DFT results

Task: estimate the an optimally tuned hybrid (PBE-based, with a spin-orbit correction) result for Cd3GeO5 (P4/nmm).
Answer: theoretical energy difference ΔEg between the smallest direct and fundamental band gaps using the optimally tuned (OT) hybrid 0.00 eV